First-principles data

* oxygen vacancy near the a-SiO2/a-InGaZnO4 interface, a-InGaZnO4 side of interface 1, d = 1.3 Å: HSE06 (remark: one site in one model; shallow levels aren't counted; a lower structure may be missing) stable charge q between the valence and conduction band edges of a-InGaZnO4 2 e
* AlN, substitutional H on the N site, q = -1, S = 1/2, H displaced into an interstitial-vacancy-like configuration, defect density 1e20 cm⁻³, without electron-phonon scattering: PBEsol (partly with r2SCAN force constants) + T-matrix and Boltzmann transport (remark: the same calculation in r2SCAN missed its lab check on dopants that give free carriers; the defect's scattering is probably a little low; leaves out scattering by the defect's spin or reorientation; the change in the bonds probably reaches beyond the atoms calculated; from a small supercell, whose images affect the defect strongly) mean phonon-defect scattering rate τ⁻¹ at 2 THz from the force-constant perturbation VK alone 8.0 ns⁻¹, mean phonon-defect scattering rate τ⁻¹ at 3 THz from the force-constant perturbation VK alone 150 ns⁻¹, mean phonon-defect scattering rate τ⁻¹ at 4 THz from the force-constant perturbation VK alone 190 ns⁻¹, mean phonon-defect scattering rate τ⁻¹ at 6 THz from the force-constant perturbation VK alone 150 ns⁻¹, mean phonon-defect scattering rate τ⁻¹ at 8 THz from the force-constant perturbation VK alone 120 ns⁻¹, mean phonon-defect scattering rate τ⁻¹ at 12 THz from the force-constant perturbation VK alone 150 ns⁻¹
* surface-bound Ir(c-C(CH2)CHCHCHCH) on Ir (211): r2SCAN+rVV10//rev-vdW-DF2 (remark: the same calculation in rev-vdW-DF2 missed its lab check) formation energy referenced to solid Ir and gas-phase CH4 and H2 4.31 eV
* Mg4Ir7As6 (Im-3m), r2SCAN structure: PBEsol + Boltzmann transport with a constant mean free path (remark: the same calculation in r2SCAN missed its lab check) ordinary low-field Hall coefficient RH at 295 K (negative for electrons) 0.968 ×10⁻¹⁰ m³/C
* SiOCH, modeled as methylated amorphous SiO2 with 2.8 Si-CH3 and 1.4 OH per nm², reaction Co(CO)3(NO) → Co(CO)2(NO)* + CO, 1.45 nm² periodic slab, gas held at 10 Pa: transition-state theory on ωB97M-V//r2SCAN+rVV10 (remark: r2SCAN+rVV10 missed its lab check on sticking probabilities; its electronic state is in doubt; one patch of a glass that a learned potential made; the slab may have a lower form) log10 of the net rate per site in s⁻¹ at 150 °C, ignoring competing reactions -9.3, log10 of the net rate per site in s⁻¹ at 250 °C, ignoring competing reactions -7.4, log10 of the net rate per site in s⁻¹ at 350 °C, ignoring competing reactions -6.1, log10 of the net rate per site in s⁻¹ at 450 °C, ignoring competing reactions -5.2
* layered hexagonal phase of AlN with a gadolinium cation fraction of 4.17%, constrained to stay flat, relaxed lattice parameters and positions (zero stress), one Al46Gd2N48 SQS, no configurational averaging: PBEsol (remark: not checked against measurements) energy difference from the wurtzite phase, E − E_wurtzite 194.5 meV per formula unit
* gaseous SnClBr2⁻, singlet, anion of: dibromochlorotin: ωB97X-D3(BJ) distance between Sn and Cl 2.446 Å, Sn–Br distance (center to ligand) 2.601 Å, angle subtended at Sn by two Br atoms 97 deg, Br–Sn–Cl valence angle 96 deg
* the reaction Ru(CH2CHCH2)2(cod)* + O* → Ru(CH2CHCH2)(CH2CCH2)(cod)* + OH* on Ru(0001), cod: 1,5-cyclooctadiene: rev-vdW-DF2 (remark: this method missed its lab check) activation barrier from reactants adsorbed at infinite separation 1.36 eV
* gaseous Mo(NtBu)2(OH)2: PBE0-D3(BJ) central-atom-to-ligand Mo-N distance 1.726 Å, central-atom-to-ligand Mo-O distance 1.909 Å, intrinsic atomic orbital charge on the central Mo 1.56 e, atoms-in-molecules (AIM) charge of the central Mo atom 2.44 e
* (2×1)-O/Mo(110) with 1/2 ML of O at 3-fold sites, full inhibitor layer of butanethiol (bound by BuSH → C4H9S* + ½ H2), 1.82 nm² slab cell, inhibitor loading 5.0 molecules/nm²: r2SCAN+rVV10 work function φ 3.28 eV
* rutile TiO2, Li interstitial: DD-RSH-CAM (remark: a lower state may be missing; a further charge may be stable; this method missed its lab check) highest stable charge state 1 e, q_min (lowest stable charge state) 0.00 e
* amorphous InGaZnO4 quenched at 3 K/ps, O vacancy (charge +1; the missing O was bonded to 1 In, 1 Ga and 2 Zn; nearest metals Ga at 1.8 Å, Zn at 1.9 Å, In at 2.5 Å, Zn at 2.8 Å and Ga at 3.6 Å): LAK on r2SCAN geometries (remark: not checked against measurements; a learned potential made the glass; it may ionize in a larger cell; this form is never the stable one in HSE06) overall ESR hyperfine broadening from In, Ga and H nuclei (standard deviation σ) 104.3 mT, RMS field spread σB of the whole In, Ga and H EPR hyperfine pattern about its center of gravity (largest single-nucleus contribution excluded) 24.7 mT, spin delocalization (participation ratio, fraction of the ~170-atom cell) 0.040